DFT results

Compound; System; Theory; Remark; Result
*CH₃N(CH₂)CHCH(CH₃)O → *CH₃CH(O)CHN(CH₂)CH₂ + *H on NiSi₂(111) (Si-terminated); -; optB88-vdW//rev-vdW-DF2; not checked against measurements; reaction energy E_rxn, non-interacting separate adsorbates -0.05 eV
a-InGaZnO₄ (cooling rate 270 K/ps); "H atom (of a hydroxyl; nearest O at 0.967 and 2.32 Å; its O has In at 2.22 Å (which has 6 O), In at 2.24 Å (3 O), Zn at 2.24 Å (5 O)) at interstitial H (charge -1; as a hydroxyl; nearest metals Zn at 2.5 Å, In at 2.5 Å, In at 2.7 Å, Zn at 2.7 Å and Zn at 2.8 Å)"; LAK on r2SCAN geometries; "such values missed their lab check, which had only other elements; a learned potential made the glass; the structure isn't a minimum in HSE06; it may ionize in a larger cell; metals trap two of the electrons, and in HSE06 such forms are almost never as stable as charge +1; includes a lasting rearrangement of the glass"; "²H quadrupole coupling constant C_Q 0.297 MHz; η (EFG) 0.04"